Calculated properties

We ran r²SCAN+U+rVV10 on trigonal NaTlMoBr$_6$ [P-31c] and found that its electron DOS mass m$_{de}$ is 16 m_0, its conduction band effective density of states N$_c$ at room temperature is 1.6e+21 cm⁻³, its gap to the next-higher conduction band in the same spin channel is 2.04 eV, its hole effective mass is 3.3 m_0, its effective hole mass for density of states calculations is 8.4 m_0 and its valence band effective density of states N$_v$ at room temperature is 6.2e+20 cm⁻³.